DFT results

Within HSE06 on r2SCAN geometries, an O atom (bonded to 2 In, 1 Ga and 1 Zn; 2.66 Å from the defect) at an O vacancy (charge +2; the missing O was bonded to 3 In and 1 Ga; nearest metals In at 2.0 Å, Ga at 2.2 Å, In at 2.4 Å, In at 2.8 Å and Zn at 3.5 Å) in low-density amorphous structure of InGaZnO₄ at 4.75 grams per cubic centimetre (remark: such values missed their lab check; a learned potential made the glass) is found to have a C_Q (e²qQ/h) of ¹⁷O of -1.80 MHz.
The reaction TaCl5 → TaCl4* + Cl* on clean Cu(111) (0.88 nm² periodic slab model) was studied in r2SCAN+rVV10 (remark: this method missed its lab check on barriers), where its activation energy from the adsorbed state equals 0.20 eV and its TS energy relative to separated reactants equals -1.41 eV.
Within HSE06-D3(BJ)//r2SCAN+rVV10, the reaction O-H* + RuCp2 → O-Ru(C5H5)* + CpH (RuCp2 = bis(cyclopentadienyl)ruthenium) on SiOCH model surface of methylated a-SiO₂ (2.8 Si-CH₃/nm², 1.4 OH/nm²) (1.45 nm² periodic slab model) (remark: r2SCAN+rVV10 missed its lab check on barriers; a lower path may exist; one patch of a glass that a learned potential made; the slab may have a lower form) is found to have an activation energy from the adsorbed state of 2.30 eV and a TS energy relative to separated reactants of 1.46 eV.
Within rev-vdW-DF2, Ru(C6H6)(tmm) adsorbed on Ru(0001) precovered with 12.6 O per nm² (1.59 nm² cell, tmm: trimethylenemethane) (remark: includes a transfer of charge that depends on the cell, and is probably overstated) is found to have a q_Bader(ads) of 0.59 e, a work function shift upon adsorption of -1.77 eV and an ω_max of the adsorbate (harmonic) of 3147 1/cm.
F_O in polar orthorhombic hafnium oxide in Pca2₁ (ground-state configuration in each charge state) was studied in HSE06 (remark: not checked against measurements), where its P_min (q = +1, E_F at VBM), lowest principal value of the elastic dipole tensor P_ij (P > 0 for expansion) equals -2.9 eV, its P_2 (principal elastic dipole components ordered P_1 ≤ P_2 ≤ P_3, positive = expansive), q = +1, E_F = E_VBM equals 1.8 eV and its highest principal component of the elastic dipole tensor, P_max (charge state +1, Fermi level at the valence band maximum, positive for expansion of the host) equals 3.6 eV.
Within r2SCAN + T-matrix and Boltzmann transport, C on Ga's site in alpha-Ga2O3 in R-3c (charge +1, C relaxed off the site, no free-carrier scattering, 1e20 defects/cm³, averaged over directions) (remark: this method missed its lab check on dopants that give free carriers) is found to have a lattice thermal conductivity at 300 K with defect scattering from the mass difference only of 15.8 W/m·K.
HBr on Mo(321) was studied in optB88-vdW//rev-vdW-DF2 (remark: the same calculation in rev-vdW-DF2 missed its lab check on binding energies), where its harmonic Gibbs free energy of adsorption at 10 Pa and 200 °C equals 0.46 eV, its harmonic Gibbs free energy of adsorption at 10 Pa and 300 °C equals 0.67 eV and its harmonic Gibbs free energy of adsorption at 10 Pa and 400 °C equals 0.88 eV.
Within HSE06, Cuᵢ-Zn_Si in silicon (Si) (charge 0, spin 1/2, about Cs symmetry, nucleus: Zn with 4 Si at 2.27 to 2.55 Å and 1 Cu at 2.32 Å, part of the defect, 2.55 Å from the atom with the most spin) (remark: the isotropic part lacks core polarization) is found to have a smallest-magnitude principal value of the ⁶⁷Zn hyperfine tensor of 7.94 MHz, a middle ⁶⁷Zn A-tensor principal value (ordered by magnitude) of -13.0 MHz and a principal component of A(⁶⁷Zn) with the largest absolute value of -15.2 MHz.
Within r2SCAN+rVV10, a rearranged configuration of F-bearing a-Al₂O₃ after F-for-O substitution (5.4 O nm⁻², 2 F per O) (in-plane supercell area: 1.11 nm2) (remark: a rebuilt layer, which a real surface needn't reach; from a provisional projection; one patch of a glass that a learned potential made) is found to have an average F–Al ICOHP of added F bonded to 2 Al of -5.07 eV and a mean F-Al bond order (ICOBI) for added F bonded to 2 Al of 0.38.
gaseous GaH(OiPr) (name: hydrido(isopropoxo)gallium) was studied in ωB97M-V//ωB97X-D3(BJ) (remark: not checked against measurements), where its vertical ionization potential equals 7.83 eV, its adiabatic ionization potential equals 6.77 eV, its vertical electron affinity (VEA) equals 0.99 eV, its electron affinity (adiabatic) equals 1.61 eV and its vertical detachment energy of the anion equals 2.00 eV.